Computed values

BeCs2SiO4 (space group Cmc21) / r2SCAN+rVV10 / bulk modulus K: 48 GPa
intermetallic LaPd3Pt2 (space group P6222) / r2SCAN meta-GGA / volume per atom: 18.5 A^3/atom